DFT results

Calculations on scheelite SrWO4 (I41/a) (temperature: 900, carriers: electrons, doping: 19) with r2SCAN+U yield an AMSET-calculated n-type mobility at 900 K along the axis with the second-highest mobility of 0.0 cm² V⁻¹ s⁻¹, a POP share of the total electron scattering rate at 900 K (pure crystal) of 98 %, a 1/τ_POP (electrons, pure crystal, 900 K) of 1307.2 per ps, an AMSET-calculated mobility at 900 K for an electron concentration of 10¹⁹ cm⁻³ of 0.0 cm² V⁻¹ s⁻¹, a σ (AMSET, ne = 10¹⁹ cm⁻³, T = 900 K) of 0.00 S/cm and a maximum n-type power factor along the best axis at 900 K (AMSET) of 1.4 μW/(cm K²). With r2SCAN meta-GGA, we obtain for Rb2WO4 (C2/m) (temperature: 900, carriers: electrons, doping: 19) an AMSET-calculated n-type mobility at 900 K along the axis with the second-highest mobility of 2 cm² V⁻¹ s⁻¹, a POP share of the total electron scattering rate at 900 K (pure crystal) of 99 %, a 1/τ_POP (electrons, pure crystal, 900 K) of 1252.6 per ps, an AMSET-calculated mobility at 900 K for an electron concentration of 10¹⁹ cm⁻³ of 2 cm² V⁻¹ s⁻¹, a σ (AMSET, ne = 10¹⁹ cm⁻³, T = 900 K) of 3 S/cm and a maximum n-type power factor along the best axis at 900 K (AMSET) of 1.1 μW/(cm K²). With r2SCAN meta-GGA, we obtain for Mg2P4SiSn (I-4, no. 82) (temperature: 900, carriers: electrons, doping: 19) an AMSET-calculated n-type mobility at 900 K along the axis with the second-highest mobility of 21 cm² V⁻¹ s⁻¹, a POP share of the total electron scattering rate at 900 K (pure crystal) of 90 %, a 1/τ_POP (electrons, pure crystal, 900 K) of 100.6 per ps, an AMSET-calculated mobility at 900 K for an electron concentration of 10¹⁹ cm⁻³ of 19 cm² V⁻¹ s⁻¹, a σ (AMSET, ne = 10¹⁹ cm⁻³, T = 900 K) of 31 S/cm and a conduction-band deformation potential of 2.0 eV.